Simulation summary

At the r²SCAN level, NbVCo (Cmcm) shows a shear modulus of 86 GPa and a Young's modulus of 225 GPa.
According to r²SCAN, NaCaBiF6 (P3) has a shear modulus of 41 GPa and a Young's modulus of 105 GPa.
According to r²SCAN, double perovskite Ba2LuIrO6 has a shear modulus of 85 GPa and a Young's modulus of 217 GPa.
According to r²SCAN+rVV10, Sn4SeS3 (P-1) has a shear modulus of 21 GPa and a Young's modulus of 52 GPa.
At the r²SCAN+D4 level, gamma-gallium selenide (R3m) shows a shear modulus of 19 GPa and a Young's modulus of 48 GPa.
At the r²SCAN level, K6Pb2O5 (P-1) shows a shear modulus of 14 GPa and a Young's modulus of 36 GPa.
According to r²SCAN+U, LaBiMn4O12 (P-31m) has a shear modulus of 77 GPa and a Young's modulus of 201 GPa.
According to r²SCAN+rVV10, Bi2OF4 (C2/c) has a shear modulus of 32 GPa and a Young's modulus of 83 GPa.
According to r²SCAN, Y2Mo4O15 (P21/c) has a shear modulus of 28 GPa and a Young's modulus of 71 GPa.
At the r²SCAN+U level, BaCo3(P2O7)2 (P21/c) shows a shear modulus of 46 GPa and a Young's modulus of 119 GPa.
At the r²SCAN+rVV10 level, Sr2Bi2Te5 (P-3m1) shows a shear modulus of 20 GPa and a Young's modulus of 49 GPa.
At the r²SCAN level, Sr2Al2Si3 (C2/m) shows a shear modulus of 33 GPa and a Young's modulus of 83 GPa.